rev-vdW-DF2 predicts that the band of the bend of OH bonded to Ga and In (the highest in wavenumber of 4 such; one mode per cell) at the reacting site after the step O-H* + WF6 → O-WF5* + HF on a-InGaZnO4 terminated by OH at an areal density of 6.9 nm⁻² (1.2 nm² cell) (remark: such values missed their lab check in r2SCAN+rVV10; one small patch, and a learned potential made the glass; the product may have lower forms) has a vibrational frequency in the harmonic approximation of 1103 1/cm.
PBEsol gives the band of the Mo-O stretch of O bonded to Ir and Mo (one mode per cell) at the reacting site after the step MoO2Cl2 → MoOCl2* + O* on pristine Ir(111) slab (1.0 nm² cell) (remark: such values missed their lab check in r2SCAN+rVV10; the product may have lower forms) a vibrational frequency in the harmonic approximation of 818 1/cm.
r2SCAN+rVV10 gives the band of the Si-O stretch of OH bonded to Ru and Si (one mode per cell) at the reacting site after the step O-Ru(C5H5)* + H2O → O-Ru(OH)* + CpH (earlier: RuCp2 binds at O-H and loses Cp as CpH) on α-cristobalite SiO2(101) with 4.9 single silanols per nm² (1.6 nm² cell) (remark: such values missed their lab check in r2SCAN+rVV10; the product may have lower forms) a vibrational frequency in the harmonic approximation of 843 1/cm and a harmonic frequency with H replaced by D of 853 1/cm.
r2SCAN+rVV10 predicts that the band of the umbrella of CH3 bonded to Si (3 modes per cell) at the reacting site after the step N-H* + SiMe3(NMe2) → N-SiMe3* + HNMe2 on β-Si3N4(10-10) with 4.5 NH2 and 4.5 NH per nm² (1.3 nm² cell) (remark: such values missed their lab check in r2SCAN+rVV10; the product may have lower forms) has an intensity-weighted band centre (harmonic) of 1265 1/cm and a harmonic frequency with H replaced by D of 1001 1/cm.
r2SCAN+rVV10 predicts that a gain peak (mostly the antisymmetric C-H stretch of CH3 bonded to Zn) in the infrared difference spectrum (after less before, reacting groups only, field normal to the surface, 20 cm-1 line width) of the step Zn(CH3)2(g) + H* → ZnCH3* + CH4(g) (at a surface P atom; with one H on each dimer) on H-covered In0.5Ga0.5P(001) 2×2 surface (1.3 nm² cell) (remark: the product may have lower forms) has a vibrational frequency in the harmonic approximation of 3113 1/cm.
PBEsol predicts that the band of the C-C stretch of CH bonded to two C and Ru (the lower in wavenumber of 2 such; one mode per cell) at the reacting site after the step Si-H* + RuCp2 → Si-Ru(C5H5)* + CpH on H/Si(100)-(2×1) at 1 ML coverage (one H on each dimerized Si) (1.2 nm² cell) (remark: the product may have lower forms) has a vibrational frequency in the harmonic approximation of 1105 1/cm.
rev-vdW-DF2 gives the band of the antisymmetric B-H stretch of BH2 bonded to two Ge (one mode per cell) at the reacting site after the step B2H6(g) → BH3* + BH3(g) (at two bonded surface atoms (bare Ge and bare Ge)) on otherwise H-terminated Ge(110) (1.4 nm² cell) (remark: the product may have lower forms) a vibrational frequency in the harmonic approximation of 2591 1/cm.
RPBE at r2SCAN's lattice predicts that a complex of Mg replacing B and interstitial H (Mg_B–H_i) in BN (No. 216) (charge 0, nearly C3v symmetry, local vibrational mode: the only one, mainly a stretch of N-H) has a vibrational frequency in the harmonic approximation of 3475 1/cm.
r2SCAN gives Zr on Al's site next to interstitial H in wurtzite AlN (P63mc) (charge -1, Cs symmetry, local vibrational mode: the highest of 3, mainly a stretch of Zr-H) a vibrational frequency in the harmonic approximation of 1877 1/cm and an ω_harm (defect H → D) of 1337 1/cm.
r2SCAN+rVV10 predicts that the band of the C-H stretch of CH3 bonded to N (the lower in wavenumber of 2 such; 2 modes per cell) at the reacting site before the step NMe2* + H* → HNMe2 (earlier: HNMe2 dissociates at a bond to H) on bare Mo(110) (1.1 nm² cell) (remark: such values missed their lab check in r2SCAN+rVV10) has an intensity-weighted band centre (harmonic) of 2870 1/cm, a Morse-corrected vibrational frequency of 2718 1/cm and a harmonic frequency with H replaced by D of 2075 1/cm.
RPBE at r2SCAN's lattice gives a complex of a vacancy on the O sublattice and interstitial H (V_O–H_i) in o-HfO2 (No. 29) (charge -1, at a 4-fold site of O, C1 symmetry, local vibrational mode: the 3rd highest of 3) a vibrational frequency in the harmonic approximation of 1005 1/cm.
r2SCAN+rVV10 gives the band of the C-H stretch of CH3 bonded to Ru and Si (the lower in wavenumber of 2 such; 2 modes per cell) at the reacting site after the step SiHMe3 → SiMe3* + H* on pristine Ru(0001) slab (1.0 nm² cell) (remark: such values missed their lab check in r2SCAN+rVV10; the product may have lower forms) an intensity-weighted band centre (harmonic) of 2608 1/cm, a Morse-corrected vibrational frequency of 2416 1/cm and a harmonic frequency with H replaced by D of 1905 1/cm.
rev-vdW-DF2 gives the band of the antisymmetric deformation of CH3 bonded to Si (mixed with the antisymmetric deformation of CH3 bonded to N; 4 modes per cell) at the reacting site before the step O-H* + O-SiMe2(NMe2)* → (O)2SiMe2* + HNMe2 (earlier: SiMe2(NMe2)2 binds at O-H and loses NMe2 as HNMe2) on (0001)-oriented α-Al2O3 with a hydroxylated surface (15.3 bridging OH sites/nm²) (1.4 nm² cell) (remark: such values missed their lab check in r2SCAN+rVV10) an intensity-weighted band centre (harmonic) of 1428 1/cm.
r2SCAN gives a complex of a Ga-on-As antisite defect and interstitial H (Ga_As–H_i) in zinc-blende GaAs (charge -1, Cs symmetry, local vibrational mode: the 3rd highest of 3, a bend or wag of H across its bonds to Ga and Ga) (remark: the cell may be too small; less sure, as it changed much with one k-point) a vibrational frequency in the harmonic approximation of 395 1/cm.
HSE06 predicts that N on S's site next to Se on S's site in 2H-MoS2 (P63/mmc) (2H polytype, at the measured lattice, charge 0, C1 symmetry, local vibrational mode: the 3rd highest of 4) has a vibrational frequency in the harmonic approximation of 561 1/cm.
PBEsol at r2SCAN's lattice predicts that a complex of N replacing O and P replacing Si (NO–PSi) in ZrSiO4 (No. 141) (charge -2, Cs symmetry, local vibrational mode: the 3rd highest of 3, in a phonon gap) (remark: its lab check passed, but had no case like this) has a vibrational frequency in the harmonic approximation of 736 1/cm.